Computed values

[DFT-r2SCAN] thallium rubidium potassium chloride (TlRbK2Cl4) (P2/m): E_onset (α = 10 μm⁻¹) = 4.950 eV, reflectance R at λ = 589 nm = 7.156 %, 589 nm refractive index = 1.730, extinction coefficient k at 589 nm = 0.000, 193 nm refractive index = 1.874, extinction coefficient k at 193 nm = 0.924
[DD-RSH-CAM] Mg2HgZnS4 (Cm), +3% biaxial strain in the (010) plane, other dimensions held: E_onset (α = 10 μm⁻¹) = 3.419 eV, reflectance R at λ = 589 nm = 15.32 %, 589 nm refractive index = 2.286, extinction coefficient k at 589 nm = 0.000, 193 nm refractive index = 2.645, extinction coefficient k at 193 nm = 0.621
[QSGW] BiSbSi2O7 (C2): E_onset (α = 10 μm⁻¹) = 5.987 eV, reflectance R at λ = 589 nm = 9.410 %, 589 nm refractive index = 1.885, extinction coefficient k at 589 nm = 0.000, 193 nm refractive index = 2.460, extinction coefficient k at 193 nm = 0.253
[HSEsol] gallium hydride (Ga5H9) (I4mm), external pressure of 0.5 GPa: E_onset (α = 10 μm⁻¹) = 3.667 eV, reflectance R at λ = 589 nm = 14.27 %, 589 nm refractive index = 2.214, extinction coefficient k at 589 nm = 0.000, 193 nm refractive index = 1.936, extinction coefficient k at 193 nm = 1.487
[DFT-HSE06] ordered Si1.5Ge0.5C3 (Cm): E_onset (α = 10 μm⁻¹) = 4.274 eV, reflectance R at λ = 589 nm = 22.07 %, 589 nm refractive index = 2.772, extinction coefficient k at 589 nm = 0.018, 193 nm refractive index = 3.651, extinction coefficient k at 193 nm = 1.061
[DFT-PBEsol] ordered Mg0.5Zn0.5SiO3 (P3m1), keeping the CdZnSi2O6 lattice: E_onset (α = 10 μm⁻¹) = 3.076 eV, reflectance R at λ = 589 nm = 14.93 %, 589 nm refractive index = 2.258, extinction coefficient k at 589 nm = 0.057, 193 nm refractive index = 2.074, extinction coefficient k at 193 nm = 0.539
[DFT-HSE06] BiYC3N6 (Cm): E_onset (α = 10 μm⁻¹) = 3.334 eV, reflectance R at λ = 589 nm = 18.21 %, 589 nm refractive index = 2.489, extinction coefficient k at 589 nm = 0.000, 193 nm refractive index = 1.970, extinction coefficient k at 193 nm = 1.238
[DFT-HSE06] lead tetroxide (Pbam): E_onset (α = 10 μm⁻¹) = 3.253 eV, reflectance R at λ = 589 nm = 18.72 %, 589 nm refractive index = 2.525, extinction coefficient k at 589 nm = 0.000, 193 nm refractive index = 2.430, extinction coefficient k at 193 nm = 1.496 [measured: Pb3O4 (minium): refractive index 2.42 (at 589 nm, single value)]
[DFT-r2SCAN] Ga3Al2P4Sb (R3m), -1.5% biaxial strain in the (11-20) plane: E_onset (α = 10 μm⁻¹) = 2.667 eV, reflectance R at λ = 589 nm = 31.43 %, 589 nm refractive index = 3.550, extinction coefficient k at 589 nm = 0.072, 193 nm refractive index = 1.522, extinction coefficient k at 193 nm = 2.811
[DFT-HSE06] SrMgO4 (C2), +1.5% biaxial strain in the (100) plane: E_onset (α = 10 μm⁻¹) = 5.595 eV, reflectance R at λ = 589 nm = 6.544 %, 589 nm refractive index = 1.688, extinction coefficient k at 589 nm = 0.000, 193 nm refractive index = 1.940, extinction coefficient k at 193 nm = 0.255
[DD-PBE0] 4H-zinc(II) sulfide, (11-20) biaxial strain, ε = +1%: E_onset (α = 10 μm⁻¹) = 4.554 eV, reflectance R at λ = 589 nm = 16.63 %, 589 nm refractive index = 2.377, extinction coefficient k at 589 nm = 0.000, 193 nm refractive index = 3.058, extinction coefficient k at 193 nm = 1.348 [measured: unstrained ZnS (cubic, F-43m): refractive index 2.35 (at 633 nm, bulk, mean index)]
[LAK] Sn2MgO3 (Pmn21), +1% biaxial strain in the (001) plane: E_onset (α = 10 μm⁻¹) = 2.193 eV, reflectance R at λ = 589 nm = 24.54 %, 589 nm refractive index = 2.911, extinction coefficient k at 589 nm = 0.366, 193 nm refractive index = 1.683, extinction coefficient k at 193 nm = 0.966
[DD-PBE0] ordered TiRhSb0.75As0.25 (P-43m): E_onset (α = 10 μm⁻¹) = 2.054 eV, reflectance R at λ = 589 nm = 54.13 %, 589 nm refractive index = 6.479, extinction coefficient k at 589 nm = 0.751, 193 nm refractive index = 1.742, extinction coefficient k at 193 nm = 2.411
[DFT-r2SCAN] IrSbTe (Pmn21): E_onset (α = 10 μm⁻¹) = 1.655 eV, reflectance R at λ = 589 nm = 48.42 %, 589 nm refractive index = 5.084, extinction coefficient k at 589 nm = 1.552, 193 nm refractive index = 1.657, extinction coefficient k at 193 nm = 2.420
[GW (G0W0@HSE06)] silver tetracyanoborate (P-43m): E_onset (α = 10 μm⁻¹) = 8.195 eV, reflectance R at λ = 589 nm = 4.000 %, 589 nm refractive index = 1.500, extinction coefficient k at 589 nm = 0.000, 193 nm refractive index = 1.657, extinction coefficient k at 193 nm = 0.000
[DFT-PBEsol] AgInOS (P21/c), on the lattice of AgGaOS: E_onset (α = 10 μm⁻¹) = 2.470 eV, reflectance R at λ = 589 nm = 24.28 %, 589 nm refractive index = 2.905, extinction coefficient k at 589 nm = 0.314, 193 nm refractive index = 1.799, extinction coefficient k at 193 nm = 1.435